Computed values

Within HSE06 ΔSCF on r2SCAN+rVV10 geometries, an Al atom (bonded to 3 N of the surface) of reacted AlMe3 (split into Al (on N) and 3 × CH3 (on Si)) on bare β-Si3N4(0001) (coverage 0.67 per nm²) (remark: its lab check passed, but had no case like this; the surface is metastable, as it has a lower form; its calibration, in a metal, may not carry over; other products may be lower) is found to have a core-level Al 2p3/2 binding energy (from the vacuum level of the adsorbate-free surface, calibrated to one measured line) of 80.29 eV. Within r2SCAN+rVV10, initially unpassivated aluminum (100) surface with fluorine adsorbed to an areal density of 9.4 atoms/nm² (1.27 nm² surface cell) (remark: a rebuilt layer, which a real surface needn't reach) is found to have a mean Bader charge (added F bonded to 2 Al, with at least one of those over 0.6 Å above it) of -0.95 e and a mean F-Al bond length (added F bonded to 2 Al, with at least one of those over 0.6 Å above it) of 1.810 Å. Within ωB97X-D3(BJ), IrF<sub>6</sub> + SiH<sub>3</sub>N(CH<sub>3</sub>)<sub>2</sub> → Ir(N(CH<sub>3</sub>)<sub>2</sub>)F<sub>5</sub> + SiH<sub>3</sub>F (ligand exchange, gas phase) is found to have a transition-state entropy at 298 K and 1 bar (relative to the separated reactants, doublet path) of -194.5 J/(mol K) and a zero-point contribution to the transition-state enthalpy (relative to the separated reactants, doublet path) of 9.7 kJ/mol. an interstitial Zn atom in Si-rich hydrogenated amorphous silicon nitride (a-SiN:H) containing 13 at.% H (charge q = +2, E<sub>F</sub> − E<sub>VBM</sub> = E<sub>g</sub>/2, mean of the per-cell minimum-energy sites) was studied in PBEsol on r2SCAN geometries (remark: not checked against measurements; the glass is a bond-switching model; the glass settled further in some cells), where its solution energy (against bulk Zn) equals 2.54 eV and its solution energy (against a free Zn atom) equals 0.95 eV. A Ga atom (bonded to 4 O; 2.88 Å from the defect) at interstitial H (charge +1; as a hydroxyl; nearest metals In at 2.6 Å, In at 2.7 Å, Ga at 2.8 Å, In at 2.8 Å and Ga at 2.9 Å) in In-Ga-O in the amorphous phase (In:Ga at. ratio 1:1) was studied in r²SCAN (remark: not checked against measurements; a learned potential made the glass; without the cell's charged background, about 0.2 eV higher per unit of positive charge; with the core hole its sign may differ), where its initial-state Ga 1s binding-energy shift (relative to its element's mean in the defect-free film) equals 0.40 eV and its initial-state Ga 1s binding-energy shift (relative to the same atom without the defect) equals 0.15 eV. Within ωB97M-V//ωB97X-D3(BJ), the encounter complex for gas-phase conversion of ScCl<sub>3</sub> and Zn(C<sub>2</sub>H<sub>5</sub>)<sub>2</sub> into Sc(C<sub>2</sub>H<sub>5</sub>)Cl<sub>2</sub> and Zn(C<sub>2</sub>H<sub>5</sub>)Cl by ligand exchange (2S+1 = 1) (remark: not checked against measurements) is found to have an enthalpy at 298 K relative to the separated reactants of -119.0 kJ/mol. Within r2SCAN+rVV10//rev-vdW-DF2, Al(N(CH3)3) adsorbed on Rh(111) precovered with 9.9 AlCl per nm² (surface cell area 1.01 nm²) (remark: the same calculation in rev-vdW-DF2 missed its lab check on clean surfaces; an adsorbed state may be short-lived; the slab's lower magnetic state isn't used) is found to have a formation energy (against Al(s), CH4(g), NH3(g) and H2(g)) of 2.93 eV. Within B2GP-PLYP-D3(BJ)//ωB97X-D3(BJ), the gas-phase dissociation Rh(iPr-amd) → Rh + iPr-amd (iPr-amd: N,N'-diisopropylacetamidinato) (remark: not checked against measurements; a ground state's spin is unsure; an atom's spin-orbit lowering may be too small) is found to have a bond dissociation energy at 0 K of 3.15 eV. Within PBE0-D3(BJ)/SMD//B3LYP-D4, the aqueous cleavage of the Si-Br bond of Si(SiH3)3-Br (a cluster model of silicon after a halogen's etch) by water (helped by NH3) (3 further explicit waters, etchant at 1 mol/L, direct path with no adduct) (remark: this method missed its lab check; the change with temperature is unreliable; rough, as its top isn't a saddle) is found to have a log10 of the Eyring rate per bond in s⁻¹ (80 °C, 1 mol/L of etchant) of 6.6. Within PBEsol ΔSCF on r2SCAN+rVV10 geometries, a Cl atom (bonded to S; one of 2 alike) of gaseous thionyl chloride (SOCl2) (single molecule in vacuum) is found to have a core-level Cl 2p3/2 binding energy (from the vacuum level, calibrated to one measured line) of 206.42 eV and a core-level Cl 2p3/2 binding-energy shift (relative to Cl bonded to H in gaseous HCl) of -0.97 eV. An O atom (neighbours Ga at 1.86 Å (which has 5 O), Zn at 1.94 Å (4 O), Ga at 2.00 Å (5 O), Zn at 2.08 Å (4 O)) in amorphous indium gallium zinc oxide with an atomic ratio of In:Ga:Zn = 3:1:2 (undefected host, quenched structure no. 2) was studied in r²SCAN (remark: not checked against measurements; a learned potential made the glass), where its initial-state O 1s binding-energy shift (relative to its element's mean in the defect-free film) equals 0.42 eV. Within rev-vdW-DF2, the splitting of a C6 chain into CCCCC and a single carbon atom (all adsorbed) on the silicon-terminated (10-12) face of TaSi<sub>2</sub> (chain-C6: a chain of bare carbon atoms) (remark: the surface itself rearranges) is found to have a C-C distance in the transition state (breaking bond) of 2.13 Å, a magnitude of the transition state's imaginary frequency (rigid slab) of 393 cm-1, a net Bader charge on the adsorbate in the transition state of -5.87 e and a zero-point correction to the forward barrier of -0.07 eV. An In atom (with a share of the trapped electrons; neighbours O at 2.10, 2.27, 2.30, 2.39 and 2.47 Å; nearest metal In at 2.89 Å; 2.82 Å from the defect) at interstitial H (charge -1; as a hydroxyl; nearest metals Ga at 2.3 Å, Zn at 2.5 Å, Ga at 2.6 Å, In at 2.8 Å and In at 2.8 Å) in amorphous In-Ga-Zn oxide (In:Ga:Zn = 3:2:1) was studied in r²SCAN (remark: a learned potential made the glass; metals trap two of the electrons, and in HSE06 such forms are almost never as stable as charge +1; includes a lasting rearrangement of the glass), where its gain of s electrons in the atom's sphere (relative to the same atom without the defect) equals 0.06. Within transition-state theory on optB88-vdW//r2SCAN+rVV10, the reaction Ru(EtCp)(NC4H4) → Ru(EtCp)* + NC4H4* (Ru(EtCp)(NC4H4) = (ethylcyclopentadienyl)(pyrrolyl)ruthenium) at a full inhibitor layer of bis(dimethylamino)dimethylsilane (bound by SiMe2(NMe2)2 → SiC6H17N2* + ½ H2; 1.9 per nm²) on bare Ru(0001) (1.57 nm² cell, gas at 10 Pa) (remark: not checked against measurements; from a constrained structure, not a true saddle; the inhibitors move aside, over an unknown barrier; the top may be a constrained point on the way into the layer; with estimated vibrations) is found to have a log10 of the net rate per site in s⁻¹, ignoring competing reactions (150 °C) of -9.1, a log10 of the net rate per site in s⁻¹, ignoring competing reactions (250 °C) of -7.8 and a log10 of the net rate per site in s⁻¹, ignoring competing reactions (350 °C) of -8.1. An O atom (bonded to 1 In and 2 Ga at 1.82 to 2.26 Å) in low-density a-InGaZnO<sub>4</sub> model with ρ = 5.24 g·cm⁻³ (undefected host, quenched structure no. 6) was studied in LAK on r2SCAN geometries (remark: such values missed their lab check; a learned potential made the glass), where its quadrupole coupling C_Q of ¹⁷O equals 5.30 MHz. Within r²SCAN, an In atom (bonded to 5 O at 2.05 to 2.25 Å) in amorphous indium gallium zinc oxide with an atomic ratio of In:Ga:Zn = 1:3:2 (undefected host, quenched structure no. 5) (remark: such values missed their lab check, which had only other elements; a learned potential made the glass; the sign means little, as η is near 1) is found to have a quadrupole coupling C_Q of ¹¹⁵In of -251 MHz and a field-gradient asymmetry η of 0.94.